Simulation summary

We ran r2SCAN+rVV10 on Tl2PuS3 (P21/m) and found that its formation energy from the elements is -1.1 eV/atom.